Computed values

Compound & Space group & Case & Functional & Remark & Result \\
\hline
vacant O site near the interface of orthorhombic-phase Hf$_{0.5}$Zr$_{0.5}$O$_{2}$(100) on amorphous Al$_{2}$O$_{3}$ & - & 0.7 Å into the a-Al$_{2}$O$_{3}$ from interface 1 & TASK & one site in one model; the same calculation in HSE06 missed its lab check & ε(+1/0) − E$_{VBM}$ (orthorhombic Hf$_{0.5}$Zr$_{0.5}$O$_{2}$) 4.41 eV \\
polar orthorhombic (Pca21) HfO2 with Nd on 6.25% of the cation sites and compensating vacancies on 1.56% of the O sites & - & (111) film at 0% biaxial strain, one quasi-random Hf30Nd2O63 cell, uniform polarization reversal with the polar and spacer layers swapping roles & HSE06 on r2SCAN+rVV10 geometries & not checked against measurements & polarization reversal barrier 62.6 meV per formula unit \\
H-covered AlN(000-1) & - & reaction GaCl3(g) + H* → GaCl2* + HCl(g) (exchange with a surface group; the molecule's Cl atom bonds to the surface group's H atom, and the rest of the molecule stays on the surface) at a surface N atom, H on three top atoms in four, 1.00 nm² cell & r2SCAN+rVV10 & - & μ$_{after}$ − μ$_{before}$ for the surface in this step (per cell, outward component, without any gaseous product) -0.88 e Å \\
the gas-phase oxidative addition Rh(C2H4)(acac) + CH4 → RhH(C2H4)(acac)(CH3) & - & acac: acetylacetonate & ωB97X-D3(BJ) & - & Hirshfeld stockholder charge of the first reactant's rhodium atom 0.33 e; length of the carbon–hydrogen bond that reacts in the second reactant 1.10 Å; MBO of the reacting C–H bond in reactant 2 1.00; Hirshfeld charge on C in the second reactant -0.17 e \\
ClF3 adsorbed on GaN(0001), with OH on three in four of the top Ga atoms and H2O on the rest & - & coverage 0.95 per nm², reacted: split into OFCl (with O from the surface, unbound) and 2 × F (on Ga), 2 Cl-F bonds opened & ωB97M-V//r2SCAN+rVV10 & not checked against measurements; the slab has an unscreened polarization field; the surface is metastable, as it has a lower form; other products may be lower & energy change on reactive adsorption of the gas-phase molecule (negative if exothermic) -2.56 eV \\
subsurface B interstitial in N-terminated ε-TaN(10$\bar{1}$1) & - & 1.2 B/nm², most stable site at depth ≤ 2.15 Å & rev-vdW-DF2 & metastable, as a structure with a displaced host atom lies over 1 eV lower & signed vertical distance of B above the clean slab's top atoms -1.77 Å; d$_{min}$(B–N) 1.45 Å; d$_{min}$(B–Ta) 2.18 Å; Bader charge on B 0.12 e \\
atomic hydrogen adsorbed on ruthenium (0001) with hydrogen preadsorbed at 9.8 atoms/nm² & - & supercell area of 1.02 nm² & optB88-vdW//rev-vdW-DF2 & the same calculation in rev-vdW-DF2 missed its lab check on clean surfaces & formation energy referenced to gas-phase H$_{2}$ -0.46 eV; change in adsorption energy relative to the clean surface (positive = weaker binding) 0.09 eV \\
the gas-phase abstraction Ru(cymene)(chd) + CH3 → Ru(cyclo[C(C(CH3)2)CHCHC(CH3)CHCH])(chd) + CH4 & - & chd: 1,3-cyclohexadiene, cymene: p-cymene & ωB97X-D3(BJ) & - & entropy of reaction at 298 K and 1 bar 3.9 J/(mol K); ZPE correction to ΔH$_{rxn}$ 2.5 kJ mol⁻¹ \\
AlSc & Pm$\bar{3}$m, no. 221 & freestanding [110]-oriented nanowire, 1.36 nm in diameter,, 36 atoms per unit cell, composition Al$_{18}$Sc$_{18}$ & PBEsol on rescaled r2SCAN geometries & functionals differ widely on its moments & maximum magnetic moment per atomic site 0.14 μB; lowest signed atom-resolved magnetic moment (positive along the largest moment) -0.01 μB; net magnetic moment per 36-atom cell (sum of atomic moments) 0.27 μB \\
reaction chd* → cyclo[CH2CHCHCHCHCH]* + H* on Mo/Si-terminated tetragonal MoSi2(110) & - & chd: 1,3-cyclohexadiene & optB88-vdW//rev-vdW-DF2 & not checked against measurements & Δ$_{r}$E for separately adsorbed species 0.34 eV \\
O$_{4}$SiZr & I4$_{1}$/amd, no. 141 & Ru interstitial & G₀W₀@r2SCAN + r2SCAN relaxation energies & a lower state may be missing; less sure for a partly filled d or f shell; a charge may not be stable; the host's gap may be too narrow; not converged with the cell's size; not checked against measurements & (2+/1+) CTL above the VBM 4.27 eV; (1+/0) CTL above the VBM 4.42 eV \\
a regular Si-Si bond with added NH near the interface of Si4O5N2 on Si(001) & - & 0.1 Å into the amorphous Si4O5N2 from interface 2 & HISS & one site in one model; one charge is only metastable; a lower structure may be missing; the passivant doesn't stay bonded at the defect; the defect moves or rebonds away from this site; the same calculation in HSE06 missed its lab check & (+2/0) charge transition level above the Si VBM -0.42 eV; (+1/0) charge transition level above the Si VBM -1.21 eV \\